We ran rev-vdW-DF2 on the reaction SiH2Cl2* → SiH2Cl* + Cl* on Ni/Si-terminated NiSi(111) precovered with 8.6 CO per nm² (1.16 nm² cell) (remark: the barrier may be too high, as the path starts above the reactants' lowest state; the layer rearranges into a higher form than its reference, and a lower one may exist) and found that its Si-Cl distance in the transition state (breaking bond) is 2.82 Å, its magnitude of the transition state's imaginary frequency (rigid slab) is 176 cm-1, its net Bader charge on the adsorbate in the transition state is -0.19 e and its zero-point correction to the forward barrier is -0.05 eV.